DFT (PBEsol) run on MgCd₃SeSTe₂ (space group Cm, no. 8) finished: mean atomic volume = 29.6 A^3/atom